Computed values

According to hybrid DFT (HSE06), a gallium dopant on a zinc site (Ga_{Zn}) (site 2 of 2) in ordered Cd0.25Hg0.375Zn0.375Te (P-4) (1 in 6) has a computed largest gap near E_F of 0.799 eV and a computed occupied-unoccupied gap of 0.000 eV.